Calculated properties

crystal	symmetry	case	theory	remark	result
monoclinic ZrO2	P21/c	N on O's site next to Sr on Zr's site, charge +3, on the O site with 3 Zr at 2.05 to 2.16 Å	r2SCAN	such values missed their lab check	initial-state O 1s BE shift vs. pristine bulk (one atom, 5.5 Å from defect center) 0.73 eV; initial-state O 1s BE shift vs. pristine bulk (one atom, 5.6 Å from defect center) 0.95 eV
monoclinic HfO2	P21/c	Nb on Hf's site next to a vacancy of O, charge +1, on the O site with 4 Hf at 2.14 to 2.25 Å	r2SCAN	such values missed their lab check	O 1s binding energy shift from the defect-free crystal in the initial-state approximation, for one atom 3.1 Å from the defect centre (lower value of 2 site types at this distance) 0.21 eV; O 1s BE(defective) − BE(pristine), initial state only, single atom, higher-valued of 2 kinds of site at 3.1 Å from the defect centre 0.39 eV; initial-state O 1s BE shift vs. pristine bulk (one atom, 3.3 Å from defect center) 0.26 eV; initial-state O 1s BE shift vs. pristine bulk (one atom, 3.5 Å from defect center) 0.19 eV; initial-state O 1s BE shift vs. pristine bulk (one atom, 3.8 Å from defect center) 0.18 eV
β-Ga2O3	C2/m	Hf on Ga's site next to interstitial O, charge +1, on the Ga site with 6 O at 1.94 to 2.07 Å and the O site with 3 Ga at 1.84 to 1.94 Å	r2SCAN	such values missed their lab check	initial-state O 1s BE shift vs. pristine bulk (one atom, 1.1 Å from defect center) 2.26 eV; initial-state O 1s BE shift vs. pristine bulk (one atom, 1.5 Å from defect center) 2.65 eV; O 1s binding energy shift from the defect-free crystal in the initial-state approximation, for one atom 2.2 Å from the defect centre (lower value of 2 site types at this distance) 0.35 eV; O 1s BE(defective) − BE(pristine), initial state only, single atom, higher-valued of 2 kinds of site at 2.2 Å from the defect centre 0.56 eV; O 1s binding energy shift from the defect-free crystal in the initial-state approximation, for one atom 2.6 Å from the defect centre (lower value of 2 site types at this distance) 0.43 eV; O 1s BE(defective) − BE(pristine), initial state only, single atom, higher-valued of 2 kinds of site at 2.6 Å from the defect centre 0.49 eV
alpha-quartz GeO2	-	Y replacing Ge, net charge -1 e	r2SCAN	such values missed their lab check	initial-state O 1s BE shift vs. pristine bulk (one atom, 3.4 Å from defect center) -0.70 eV; initial-state O 1s BE shift vs. pristine bulk (one atom, 3.5 Å from defect center) -0.72 eV; O 1s ΔBE (initial state, defective minus perfect crystal, 2-atom average at 3.7 Å from the defect center) -0.60 eV; initial-state O 1s BE shift vs. pristine bulk (one atom, 4.0 Å from defect center) -0.44 eV